## rhombohedral NaH6TeO6F (space group #146), neutral hydrogen self-interstitial, 30-atom cell
HSE results
calculated largest gap near EF: 2.174 eV
calculated gap between the highest occupied and lowest unoccupied levels: 1.476 eV
cell spin magnetic moment: 1 μ_B
largest local spin magnetic moment μ_spin: 0.198 μ_B

## trigonal WCoAl(0001) slab (space group #151), 10.7 Å film
GGA-PBE results
density of states within about 0.2 eV of the Fermi energy: 0.633 states/eV per atom

## TiW3Ge8 (space group Pm)
GGA-PBEsol results
mass density: 10.40 g/cm³
nearest-neighbor distance averaged over all atoms: 2.587 Å
a: 6.384 Å
cell length b: 3.421 Å
unit cell dimension c: 8.634 Å
angle between the a and c axes of the conventional cell: 90.05 °

## orthorhombic ordered NbW0.5Mo0.5(010) slab (space group #65), 6.8 Å film
GGA-PBEsol results
nearest-neighbor distance averaged over all atoms: 2.718 Å
z_max − z_min of the slab's atomic positions: 4.628 Å
min. internuclear distance: 2.673 Å

## trigonal MgZn2Te3 (space group #156), neutral zinc vacancy defect (site 1 of 2), 24-atom cell
GGA-PBEsol results
mean outward displacement of first-shell atoms from the defect site: -0.138 Å
maximum atomic displacement in the host lattice: 0.352 Å

## orthorhombic ordered Ge1.5Si1.5N4 (space group #44)
revPBE results
calculated largest gap near EF: 2.270 eV
calculated gap between the highest occupied and lowest unoccupied levels: 2.270 eV

## MoCrAl (space group I4mm)
GGA-PBE results
remark: doubtful
density of states within about 0.2 eV of the Fermi energy: 0.905 states/eV per atom
Fermi velocity averaged over the Fermi surface: 2.744 10⁵ m/s
Hill shear modulus: 83.27 GPa
E_VRH: 217.1 GPa
C11: 307.0 GPa
C12: 127.9 GPa

## monoclinic W3MoS6Se2 (space group #8), freestanding sheet, 2 layers
LDA results
remark: doubtful
E_vac − E_VBM: 5.72 eV

## hexagonal Ni4InSb(11-20) slab (space group #187), 6.3 Å film
GGA-PBE results
density of states within about 0.2 eV of the Fermi energy: 0.843 states/eV per atom

## triclinic In2GaAlSb4 (space group #1), neutral aluminum vacancy defect, 32-atom cell
r2SCAN+D3(BJ)-ATM results
remark: doubtful: the moment doesn't fit the electron count, so bands are partly filled on this k-mesh
cell spin magnetic moment: 0.776 μ_B
largest local spin magnetic moment μ_spin: 0.149 μ_B

## AlCu (space group C2/m), (100) surface, 17.3 Å film
LDA results
WF: 4.67 eV

## Si4CGe3 (space group R3m), neutral Si vacancy (site 1 of 4), 32-atom cell
r²SCAN results
density of states within about 0.4 eV of the Fermi energy: 0.189 states/eV per atom

## ThCu2H2 (space group P6/mmm), neutral Cu vacancy, 30-atom cell, from the pure elements
LDA results
remark: doubtful: it includes the strain energy of another functional's geometry
formation enthalpy: 0.91 eV

## rhombohedral In4GaAs4Sb(11-20) slab (space group #160), 6.5 Å film
LAK results
calculated minimum direct band gap: 0.855 eV

## Bi2Se3, freestanding sheet, under +1% of biaxial strain in its plane
HSE results
E_vac − E_VBM: 6.49 eV

## orthorhombic CoCrS2Br2 (space group #25), freestanding sheet, 1 layer
HSE03 results
largest local spin magnetic moment μ_spin: 2.806 μ_B